First-principles data

Nb₂Mo₂O₁₁ (space group P-1) | r2SCAN+U | computed min. direct gap 2.37 eV
β′-MoO₃, temperature: 900, bands: hse06, carriers: electrons, doping: 19 | AMSET without the carriers' screening of phonons (r2SCAN's bands fitted to HSE06's, with spin-orbit coupling) | n-type Seebeck coefficient S (10¹⁹ cm⁻³, 900 K, AMSET) -464 μV/K | (S²σ)_max (n-type, T = 900 K, AMSET) 7.1 μW/(cm K²) | maximum n-type power factor along the best axis at 900 K (AMSET) 14.9 μW/(cm K²) | n-type power factor anisotropy at 900 K (AMSET, best-axis peak over worst-axis value at the same doping) 4.8 | maximum figure of merit zT under electron doping at 900 K using an assumed lattice thermal conductivity 0.46
Pb3Bi4O9 (space group R3) | DFT-HSE06 | computed bandgap energy 3.10 eV
CdI2-type ZrSe₂ | r2SCAN+rVV10 | density ρ 5.38 g/cm3 | energy above the convex hull of competing phases -127 meV/atom | cohesive energy 5.36 eV/atom [experiment: density 5.47 g/cm³, cohesive energy 5.09 eV per atom (heats of formation)]
Zr₃Os₄Al (space group R-3m), (12-38) surface plane | DFT-r2SCAN | E_vac − EF 3.79 eV
CoFe₄Te₄ (space group Pmm2) | DFT-r2SCAN | shear elastic modulus 26 GPa | E-modulus 63 GPa
pyrochlore Pb₂Ta₂O₇ | DFT-HSE06 | formation energy from the elements -2.27 eV/atom
Sn₂Se₃ (space group R-3) | DFT-r2SCAN | volume per atom 28.6 Å³ per atom
Zr₆WRe₂ (space group Cmcm), (021) surface plane | DFT-r2SCAN | E_vac − EF 3.27 eV
TlAgTi₂V₂O₁₀ (space group Pna2₁) | r2SCAN+U | net magnetization 0.00 Bohr magnetons per atom
YScSe₂ (space group Fd-3m) | DFT-r2SCAN | formation energy from the elements -1.90 eV/atom
Sr₂NbO₄ (space group I4/mmm) | DFT-PBEsol | volume per atom 14.3 Å³ per atom
BaGe₂ (space group P-3m1), (11-20) surface plane | DFT-r2SCAN | E_vac − EF 3.12 eV
NaRh₃Ga₂ (space group P6/mmm) | DFT-r2SCAN | bulk modulus B0 128 GPa
PrCuIn (space group P-62m) | DFT-r2SCAN (remark: 4f moments left out) | net magnetization 0.00 Bohr magnetons per atom
Pd₁₂O₆BrCl₁₁ (space group C2), gap: own, wavelength: 193, period: 100, width: 30, height: 150 | Meep, on r2SCAN | wire-grid polarizer extinction ratio at 193 nm 16.9 dB | transmission of the wire grid at 193 nm 40 %
Rb₂CdSnTe₄ (space group I-42m) | r2SCAN+rVV10 | bulk modulus B0 20 GPa
Sr4Dy2NiAl2O11 (space group Immm) | DFT-r2SCAN | density ρ 6.41 g/cm3 | energy above the convex hull of competing phases 21 meV/atom
La₃Bi₅Tc₈O₄₀ (space group P1) | r2SCANh | formation energy from the elements -1.73 eV/atom
La₂Y₅Ac₄ScO₁₈ (space group P2₁/c) | DFT-r2SCAN | volume per atom 15.4 Å³ per atom
KBa₅Ru₂H₁₂OF (space group P4/m) | DFT-r2SCAN | volume per atom 14.6 Å³ per atom
ordered CdSn₀.₂₅Ge₀.₅Si₀.₂₅As₂ (space group P-4), wavelength: 850, thickness: 800, diameter: 10, bias: 2.8, gap: HSE06, bands: hse06 | a photodiode's simulation (drift-diffusion, with HSE06's gap and carriers and r2SCAN+rVV10's spectrum) | photodiode 3 dB bandwidth 93.46 GHz | quantum efficiency under 850 nm illumination 96 % | bandwidth-efficiency product 89.95 GHz | saturation photocurrent density 32736.0 A/cm²
ThBiSb (space group P4/nmm) | r2SCAN+rVV10 | net magnetization 0.00 Bohr magnetons per atom
GeB4O7 (space group Pmn21) | G0W0 from r2SCAN (with r2SCAN's spin-orbit coupling added) | computed Eg^dir (G0W0+SOC) 7.48 eV | computed minimum direct gap minus fundamental gap from G0W0 with spin-orbit coupling 0.68 eV
Mg₄Si₆O₆N₆Te (space group P-43m), (210) surface plane | DFT-r2SCAN (remark: may be polar) | surface energy γ 1.90 J/m^2
ordered inverse spinel MgIn₂O₄ (space group P4₁22) | DFT-HSE06 | computed min. direct gap 3.07 eV
LaAcTc2O10 (space group P-4m2) | DFT-r2SCAN | computed bandgap energy 1.97 eV
GaBO3 (space group R-3c), temperature: 300 | Boltzmann equation in PET-MAD, on a structure that the potential relaxed and DFT didn't | relative weight of the Wigner coherence term in κ_lat at room temperature (BTE with an ML interatomic potential) 2.00 % | MLIP-BTE ratio of four-phonon to total scattering for heat-conducting modes at room temperature 3.0 % | MFP below which phonons contribute 50% of κ_lat at room temperature (ML potential, BTE) 29.7 nm | BTE-calculated a-axis lattice thermal conductivity κL at room temperature using a machine learning potential (MLP) 14.95 W/(m K) | κL along b at room temperature (BTE, MLIP) 14.95 W/(m K) | lattice thermal conductivity κL in the c direction at room temperature from the phonon BTE with a machine learning interatomic potential 16.27 W/(m K)
Mg₂AlSbN₄ (space group Pmn2₁), temperature: 300 | DFT-r2SCAN | lattice contribution to the c-axis thermal conductivity at room temperature from Boltzmann transport theory at the r2SCAN level 60.48 W/(m K)
Zr₂Co₂SnTe (space group P-4m2), temperature: 300, grain: 50 | r2SCAN+rVV10 | lattice contribution to the c-axis thermal conductivity at room temperature from Boltzmann transport theory at the r2SCAN level 20.82 W/(m K)
Li₂Ti₃Pd₂AgIn₃ (space group Imm2) | HSEsol | volume per atom 16.6 Å³ per atom
CrWO₄ (space group C2/m) | DFT-HSE06 | highest magnetic moment on any atom 2.42 μ_B | μ0M 0.00 T | energy by which FM order is favored over the best competing order -26 meV per magnetic atom